DFT results

| compound | symmetry | functional | bulk modulus [GPa] |
|---|---|---|---|
| SrAu₂Ge₂ | I4/mmm | DFT-r2SCAN | 79 |
| AgZnGaSe₃ | Cm | DFT-r2SCAN | 60 |
| Ta₄W₅ | I4/mmm | DFT-r2SCAN | 263 |
| PtGa15Ge4Sb8Te4 | Cm | r2SCAN+rVV10 | 56 |
| Cu₃AuGa | Pnma | DFT-r2SCAN | 147 |
| ZrNi₂ZnAl₄ | I4/mmm | DFT-r2SCAN | 130 |
| Na4Ba3As4 | Immm | r2SCAN+rVV10 | 35 |
| ordered Zr₀.₇₅Ti₀.₂₅C | Cmmm | DFT-r2SCAN | 234 |
| Be35PdSe36 | Cm | DFT-r2SCAN | 58 |
| Hf₆MnRu₅ | Immm | DFT-r2SCAN | 204 |
| Mn₁₂Ge₄N₃ | P4/m | DFT-r2SCAN | 84 |
| Hf₂GeN | P6₃/mmc | DFT-r2SCAN | 181 |
| LiCaAs | Pnma | DFT-r2SCAN | 46 |
| ordered AgIn₀.₅Ga₀.₅Se₂ | I4̄ | DFT-r2SCAN | 54 |
| NiGeTeO₆ | P3̄1c | r2SCAN+U | 160 |
| MoAl₃₁Bi₁₆P₁₆ | C2 | r2SCAN+rVV10 | 65 |
| Dy₂FeC₄ | Ibam | DFT-r2SCAN | 155 |
| RbFeTi3O8 | Cm | r2SCAN+U | 144 |
| NaCo₄O₈ | R3̄m | DFT-r2SCAN | 66 |
| Pt₂Si | I4/mmm | DFT-r2SCAN | 228 |
| Ca₇MgV₈O₁₆ | C2/m | DFT-r2SCAN | 153 |
| InSiAs | Imm2 | r2SCAN+rVV10 | 68 |
| Ta5Te2 | I4/mmm | r2SCAN+rVV10 | 75 |
| Mn₃Co₄Ga | Imm2 | DFT-r2SCAN | 140 |